Pd₂NiSi₄ (space group C2/m), +1.6% uniaxial deformation along [100], cell otherwise fixed | PBEsol+DMFT | largest lasting moment of a d shell in the paramagnet: 0.004 μB | largest instantaneous moment of a d shell: 0.974 μB | mass enhancement of the quasiparticles: 1.041
TaVTi₂Se₈ (space group P1̄), keeping the TaVSn₂Se₈ lattice | PBEsol+DMFT | largest lasting moment of a d shell in the paramagnet: 2.140 μB | largest instantaneous moment of a d shell: 2.507 μB
YZrFe₂CGe₂ (space group Cm) | PBEsol+DMFT | largest lasting moment of a d shell in the paramagnet: 0.211 μB | largest instantaneous moment of a d shell: 1.742 μB | mass enhancement of the quasiparticles: 1.228
BiVF₆ (space group R3̄) | PBEsol+DMFT | largest lasting moment of a d shell in the paramagnet: 1.967 μB | largest instantaneous moment of a d shell: 2.080 μB
Pd₂CuAl (space group Fm3̄m) | PBEsol+DMFT | largest lasting moment of a d shell in the paramagnet: 0.019 μB | largest instantaneous moment of a d shell: 0.661 μB | mass enhancement of the quasiparticles: 1.012
LaNiBi2 (space group P4/nmm), on the lattice of LaNiSb2 | PBEsol+DMFT | largest lasting moment of a d shell in the paramagnet: 0.079 μB | largest instantaneous moment of a d shell: 0.937 μB | mass enhancement of the quasiparticles: 1.205
ReNiSn (space group P-43m), at 10 GPa | PBEsol+DMFT | largest lasting moment of a d shell in the paramagnet: 0.062 μB | largest instantaneous moment of a d shell: 1.016 μB | mass enhancement of the quasiparticles: 1.071
Sr₂CuO₃ (space group Immm), -1.5% isotropic strain within the (100) plane | PBEsol+DMFT | largest lasting moment of a d shell in the paramagnet: 0.130 μB | largest instantaneous moment of a d shell: 0.760 μB | mass enhancement of the quasiparticles: 1.589
GdNiBi2 (space group P4/nmm) | PBEsol+DMFT | largest lasting moment of a d shell in the paramagnet: 0.080 μB | largest instantaneous moment of a d shell: 0.959 μB | mass enhancement of the quasiparticles: 1.202
CoNiAl4O8 (space group F-43m) | PBEsol+DMFT (remark: not the ground state) | largest lasting moment of a d shell in the paramagnet: 2.859 μB | largest instantaneous moment of a d shell: 2.882 μB
MnGe₄S₅ (space group I4) | PBEsol+DMFT (remark: not the ground state) | largest lasting moment of a d shell in the paramagnet: 4.737 μB | largest instantaneous moment of a d shell: 4.766 μB
Ba2CoZnO2S2 (space group P3m1), +3.6% biaxial strain in the (0001) plane | PBEsol+DMFT | largest lasting moment of a d shell in the paramagnet: 2.837 μB | largest instantaneous moment of a d shell: 2.870 μB
CoNiFe₆ (space group Cmmm), applied [010]–[100] shear of +4.5% | PBEsol+DMFT | largest lasting moment of a d shell in the paramagnet: 2.068 μB | largest instantaneous moment of a d shell: 2.495 μB
PtCo₂PdNi₄ (space group Pmmm) | PBEsol+DMFT | largest lasting moment of a d shell in the paramagnet: 1.502 μB | largest instantaneous moment of a d shell: 1.847 μB | mass enhancement of the quasiparticles: 3.163
CaNiSi₂ (space group P6₃/mmc) | PBEsol+DMFT | largest lasting moment of a d shell in the paramagnet: 0.018 μB | largest instantaneous moment of a d shell: 0.934 μB | mass enhancement of the quasiparticles: 1.041
ZrWCoSi₂ (space group I4̄m2), (001) biaxial strain, ε∥ = +3%, ε⊥ = 0 | PBEsol+DMFT | largest lasting moment of a d shell in the paramagnet: 0.564 μB | largest instantaneous moment of a d shell: 1.507 μB | mass enhancement of the quasiparticles: 1.452